Computed values

Crystal, Space group, System, Method, Remark, Result
"hydroxylated (101) surface of α-cristobalite SiO2, 4.9 OH nm⁻², all single silanols", -, "reaction O-SbCl2* + H2S → O-SbCl(SH)* + HCl (co-reactant's ligand exchange; following O-H* + SbCl3 → O-SbCl2* + HCl; the grafted Sb is bonded to one O of the surface), lateral cell area of 1.63 nm²", transition-state theory on r²SCAN+rVV10, this method missed its lab check on barriers; a higher saddle may lie on the way; the products lie above the transition state, "lg(k/s⁻¹), adsorbed state → TS, at 300 °C 5.5; lg(k/s⁻¹), adsorbed state → TS, at 400 °C 6.3"
non-crystalline In–Ga–Zn oxide with [In]:[Ga]:[Zn] = 1:3:2, -, "Zn atom (bonded to 4 O; 3.86 Å from the defect) at an O vacancy holding one H (charge -1; as H on metal; the missing O was bonded to 2 Ga and 1 Zn; nearest metals Ga at 1.5 Å, Ga at 1.6 Å, Zn at 2.0 Å, Ga at 3.5 Å and Zn at 3.5 Å)", r2SCAN, "such values missed their lab check; a learned potential made the glass; metals trap two of the electrons, and in HSE06 such forms are almost never as stable as charge +1", ⁶⁷Zn quadrupolar coupling constant C_Q 22.4 MHz; EFG asymmetry parameter η 0.81
"bond-breaking step (CH3)2NNH2* → CH3N(CH2)NH2* + H* on oxygen-precovered molybdenum (110), 10.7 O nm⁻²", -, lateral cell area: 1.12 nm², r²SCAN+rVV10//rev-vdW-DF2, "the same calculation in rev-vdW-DF2 missed its lab check on clean surfaces' barriers; the layer has a lower arrangement that the search missed; the barrier may be too high, as the path starts above the reactants' lowest state; the layer rearranges into a higher form than its reference, and a lower one may exist; any barrier to entering the layer is left out", apparent activation energy relative to the gas-phase reactant -0.51 eV
Si–Si bond cleavage in the silicon cluster model SiH3-SiH3 by HF in water, -, "microsolvated with 1 extra H2O, 1 mol·L⁻¹ etchant, adduct-free direct route", ωB97M-V/SMD//B3LYP-D4, this method missed its lab check; a structure keeps a stray imaginary mode, "Gibbs free energy of the transition state (Si–F formation, Si–Si cleavage and 2 H transfers) relative to the separated reactants at 25 °C 146.4 kJ/mol"
hydroxylated β-Ga2O3(010) surface with 5.8 terminal and 5.8 bridging OH groups per nm², -, "F atom (in F6Mo; bonded to Mo, and to Ga of the surface; accepting an H bond from O; one of 2 alike) of reacted MoF6 (split into F5MoO (with O from the slab, on Ga) and F (on Ga)), coverage 0.73 × 10¹⁴ cm⁻²", PBEsol ΔSCF on r²SCAN+rVV10 geometries, "its lab check passed, but had no case like this; other products may be lower", "F 1s BE (vs. E_vac of the adsorbate-free surface, one-point calibration to experiment) 689.66 eV"
Ir at one N site 2.1 Å deep in the TiN(100) slab, -, Ir does not stay on-site when relaxed, rev-vdW-DF2, this method missed its lab check on pure metals, "E_sub(Ir_N), references solid Ir and gaseous NH3 − 3/2 H2 6.62 eV; segregation energy E_seg with respect to the same type of site at a depth of 4.3 Å (negative if this site is favoured) -0.60 eV"
beta-silicon nitride, -, "Ge–P complex (Ge_Si–P_Si), charge 0, spin 1/2, about C1 symmetry, nucleus: Ge with 4 N at 1.86 to 2.02 Å, part of the defect and with the most spin", HSE06, this charge is never the stable one, ⁷³Ge quadrupolar coupling constant 30.0 MHz; EFG asymmetry parameter η 0.54; spin-up minus spin-down electron count in the atom's Voronoi cell 0.373 electrons; s-projected spin magnetization within the atom's PAW sphere 0.180 electrons; net p-electron spin within the atom's projector augmented-wave sphere 0.096 electrons; atomic d spin population ρd (PAW sphere) 0.014 electrons
Ga_Hf near the a-HfO2/a-InGa3Zn2O8 interface, -, "7-coordinated site (all O) in amorphous HfO2, 5.8 Å away from interface 2", HISS, one site in one model; shallow levels aren't counted; includes a wider rearrangement of the stack, lowest-formation-energy charge state with the Fermi level at the valence band edge of amorphous InGa3Zn2O8 1 e; stable charge state with the Fermi level at the conduction band minimum of a-InGa3Zn2O8 -1 e
4H-silicon carbide, -, "O–S complex (O_C–S_C), 4H polytype, charge +1, spin 1/2, on the hexagonal site of C and the hexagonal site of C, about C1 symmetry, nucleus: C with 4 Si at 1.88 to 1.89 Å, 4.73 Å from the atom with the most spin", HSE06, "probably depends on the cell's size; sensitive to the k-mesh; rough, as it's sensitive to the k-mesh", "carbon-13 contact hyperfine coupling 36.6 MHz; dipolar part of the ¹³C hyperfine interaction, (A∥ − A_iso)/2 0.33 MHz"
θ-aluminium oxide, -, "F substituting for O, 3-fold Al-coordinated O site, mean distance 1.79 Å, total magnetic moment 0 μB for q = +1 and 1 μB for q = 0, metastable configuration for q = +1", HISS + one-dimensional multiphonon theory with HSE06 coupling, "one charge is never the lowest (negative U); from an extrapolated curve; other routes probably dominate; such values missed their lab check badly, and real capture can be far faster", "electron trapping cross-section at 300 K, direct multiphonon mechanism, trap charge +1 before capture 2.4e-16 cm²"
wurtzite GaN, P63mc, "Si on Ga's site next to interstitial F, charge 0, Cs symmetry", PBEsol at r²SCAN's lattice, further local modes may be missing, d(F–Si) at the defect 1.800 Å
gaseous AlEt2Cl, -, name: chlorodiethylaluminium, binary-encounter-Bethe (BEB) theory on G0W0 levels//ωB97X-D3(BJ), not checked against measurements, total electron-impact ionization cross section at 10 eV 0.0326 Å²; total electron-impact ionization cross section at 12 eV 0.474 Å²; total electron-impact ionization cross section at 15 eV 2.66 Å²; total electron-impact ionization cross section at 20 eV 7.30 Å²; total electron-impact ionization cross section at 30 eV 13.6 Å²; total electron-impact ionization cross section at 50 eV 18.2 Å²
Ruddlesden-Popper-type Sr5Zr4O13, -, "stress-free, space group Cmc21", PBEsol, not checked against measurements, "softest optical mode frequency at Γ (44 atoms per cell, LO-TO splitting not included) 58 cm-1; maximum optical phonon frequency at Γ (44-atom cell, LO–TO splitting neglected) 772 cm-1"
zirconium orthosilicate, "I4_1/amd, no. 141", "La–vacancy complex (La_Zr–V_O), charge +2, spin 1/2, about C1 symmetry, nucleus: Zr with 8 O at 2.05 to 2.31 Å, 2.12 Å from the atom with the most spin", HSE06, the defect's images may have set the spin's place; the isotropic part is numerically unsure by about 3 MHz; the isotropic part lacks core polarization, isotropic component of the ⁹¹Zr hyperfine tensor 10.9 MHz
non-crystalline In–Ga–Zn oxide with [In]:[Ga]:[Zn] = 2:3:1, -, "O atom (bonded to 1 In and 1 Ga; 2.59 Å from the defect) at an O vacancy with one H 2.5 Å away (charge -1; as H on metal; the missing O was bonded to 2 Ga and 1 Zn; the metals nearest to the vacant site are Ga at 1.4 Å, Zn at 1.6 Å, Ga at 2.9 Å, Ga at 3.4 Å and Zn at 3.4 Å)", r2SCAN, "not checked against measurements; a learned potential made the glass; metals trap two of the electrons, and in HSE06 such forms are almost never as stable as charge +1; without the cell's charged background, about 0.2 eV higher per unit of positive charge; with the core hole its sign may differ", "initial-state O 1s core-level shift (CLS) from the mean O binding energy in the defect-free film -0.99 eV; O 1s binding energy shift without final-state effects, relative to the same atom in the absence of the defect 0.02 eV"
clean GaP(110), -, "neutral Be atom on Ga's site, 1.25 nm² cell", RPBE//r²SCAN+rVV10, r2SCAN+rVV10 missed its lab check, "segregation energy, 6th atomic layer → first (top) atomic layer (negative = favourable) 0.21 eV; E_seg(6→2), negative = favourable 0.15 eV; E_seg(6→3), negative = favourable 0.00 eV; segregation energy from the sixth to the fourth atomic layer, negative if favourable 0.00 eV"
gas-phase ligand exchange Sc(Me-amd)Cp2 + AlH3 → ScH(Me-amd)Cp + AlH2Cp, -, "Me-amd: N,N'-dimethylacetamidinate", ωB97X-D3(BJ), -, "length of the reacting Sc–C bond in the first reactant 2.47 Å; Mayer bond index for the Sc-C bond that reacts in the first reactant 1.74; first reactant's Hirshfeld charge on scandium 0.42 e; Al–H bond length (reacting bond, second reactant) 1.59 Å; Al-H Mayer BO (reacting bond, reactant 2) 0.95; Hirshfeld (stockholder) charge of aluminum in the second reactant 0.49 e"
rhombohedral BaTiO3, R3m, Mo on Ba's site, r2SCAN, this charge state isn't settled, "nearest-neighbour Mo–O distance, charge state +4 1.65 Å; Mo off-site displacement, q = +4 1.16 Å; nearest-neighbour Mo–O distance, charge state +3 1.64 Å; Mo off-site displacement, q = +3 1.08 Å; nearest-neighbour Mo–O distance, charge state +2 1.99 Å; Mo off-site displacement, q = +2 1.07 Å"
Ga3AlP4, "P-43m, no. 215", "Co in an interstitial position, alloy with an ordered atomic arrangement", r²SCAN with HSE06 band edges, a lower state may be missing; such peaks were too low in GaN, "free-to-bound emission peak (radiative hole capture, initial q = 0) 1.19 eV"
solid Hf(C12H24N3)2Cl2 (C12H24N3 has SMILES CC(C)N=C([N-]C(C)C)N1CCCCC1), -, "molecular crystal, SG P-1, 2 f.u./primitive cell, hypothetical packing modeled on the Ti analog", rev-vdW-DF2, -, density 1.552 g/cm3
regular O atom near the interface of Al2O3 on cation-terminated In0.5Ga0.5As(001), -, "1.5 Å into the amorphous Al2O3 from interface 2, the lower cation-terminated (001) face of In0.5Ga0.5As against Al2O3, total charge +1, reaction: H in a bond of the channel → H on the interface's O", r²SCAN + transition-state theory with a kT/h prefactor, one path at one site in one model; the bonds that change differ from those named; the products have a lower arrangement; not checked against measurements, common logarithm of the zero-point-corrected back-reaction rate in s⁻¹ at 125 °C -4.2; common logarithm of the zero-point-corrected back-reaction rate in s⁻¹ at 400 °C 3.0
non-crystalline In–Ga–Zn oxide with [In]:[Ga]:[Zn] = 1:4:1, -, "Ga atom (bonded to 4 O; 3.95 Å from the defect) at interstitial H (charge +1; as a hydroxyl; nearest metals Ga at 2.4 Å, Ga at 2.4 Å, Ga at 2.8 Å, Zn at 3.0 Å and Ga at 3.1 Å)", HSE06 on r²SCAN geometries, such values missed their lab check; a learned potential made the glass, nuclear quadrupole coupling constant C_Q of ⁷¹Ga -18.7 MHz
non-crystalline In–Ga–Zn oxide with [In]:[Ga]:[Zn] = 3:1:1, -, "O atom (bonded to 3 In and 1 Ga at 2.00 to 2.29 Å), pristine structure from quench run 5", r²SCAN with semicore states, such values missed their lab check; a learned potential made the glass, C_Q (e²qQ/h) of ¹⁷O 1.79 MHz
CuAu-I ordered InGaAs2, -, "Si–Zn complex (Si_Ga–Zn_Ga), In and Ga in alternate (001) planes (the real alloy is mostly random), charge 0, Cs symmetry, local vibrational mode: the 3rd highest of 3", r2SCAN, -, harmonic vibrational frequency 346 cm-1; harmonic frequency calculated in the 64-atom host supercell with one k-point 341 cm-1; wavenumber ν̃ in the harmonic approximation (Si-30 replacing Si-28 on the defect's Si site) 337 cm-1
gaseous MgCpCl, -, name: chloro(cyclopentadienyl)magnesium, B2GP-PLYP-D3(BJ)//ωB97X-D3(BJ), not checked against measurements, first vertical ionization energy 9.30 eV; AIE 8.85 eV; EA_ad 0.28 eV; E(neutral) − E(anion) at the anion's equilibrium geometry 1.13 eV
amorphous In-Ga oxide (In:Ga = 1:5), -, "O atom (bonded to 1 In and 2 Ga; 2.92 Å from the defect) at an O vacancy holding one H (charge +1; as H on metal; the missing O was bonded to 3 Ga; nearest metals Ga at 1.9 Å, Ga at 2.1 Å, Ga at 2.4 Å, Ga at 3.4 Å and Ga at 3.6 Å)", r2SCAN, "not checked against measurements; a learned potential made the glass; includes a lasting rearrangement of the glass; without the cell's charged background, about 0.2 eV higher per unit of positive charge; with the core hole its sign may differ", "initial-state O 1s core-level shift (CLS) from the mean O binding energy in the defect-free film -0.09 eV; O 1s binding energy shift without final-state effects, relative to the same atom in the absence of the defect 0.29 eV"
gaseous BMe2(NMe3), -, name: dimethyl(trimethylamine)boron, binary-encounter-Bethe (BEB) theory on G0W0 levels//ωB97X-D3(BJ), not checked against measurements, energy of the electron-impact ionisation cross-section maximum 69 eV
the aqueous cleavage of the Si-H bond of SiH2(NH2)-H (a cluster model of hydrogen-rich nitride or polysilazane) by HF, -, "3 further explicit waters, etchant at 1 mol/L, associative path", PBE0-D3(BJ)/SMD//B3LYP-D4, "this method missed its lab check; the change with temperature is unreliable; probably overstates the barrier, as another protonated group would leave first", log10(k_Eyring/s⁻¹) per bond at 80 °C with 1 mol/L etchant -1.2
clean Ta(110) surface, -, "Cl atom (bonded to 4 Ta of the surface) of reacted MoCl5 (split into Mo (on Ta) and 5 × Cl (on Ta)), coverage 0.81 × 10¹⁴ cm⁻²", r²SCAN ΔSCF on r²SCAN+rVV10 geometries, not checked against measurements; other products may be lower, "Cl 2p3/2 BE shift (after adding the work function of the surface without adsorbates, reference: Cl attached to H in HCl vapor) -2.65 eV; Cl 2p3/2 BE shift, initial-state part (adsorbate-free surface WF added, reference: Cl bonded to H in gas-phase HCl) 1.66 eV; electronic relaxation part of the work-function-corrected chlorine 2p3/2 XPS shift vs. Cl attached to H in HCl vapour (Φ of the adsorbate-free surface added) -4.31 eV"
cubic BAs, F-43m, "Bi on B's site, in its lowest form at each charge", HSEsol, not checked against measurements, "(+2/+1) double donor level above the valence band 0.57 eV; d(ET − EV)/dp, +2/+1 level 0 meV/GPa; ∂(E_CBM − ε(+2/+1))/∂P -6 meV/GPa"
bare GaP (110) surface, -, "reaction H2O(g) → OH* + H* (dissociative adsorption; OH goes to the Ga atom and H to the P atom) at two bonded surface atoms (bare Ga and bare P), lateral cell size 1.25 nm²", rev-vdW-DF2//r²SCAN+rVV10, not checked against measurements, initial-state adsorption energy ΔE_ads (negative if energetically favourable) -0.95 eV; E(product) − E(separated reactants) -0.68 eV
amorphous Ga-Zn oxide (Ga:Zn = 5:1), -, "Ga atom (bonded to 4 O at 1.83 to 1.89 Å), defect-free, quenched sample 8", LAK on r²SCAN geometries, such values missed their lab check; a learned potential made the glass, nuclear quadrupole coupling constant C_Q of ⁷¹Ga -7.9 MHz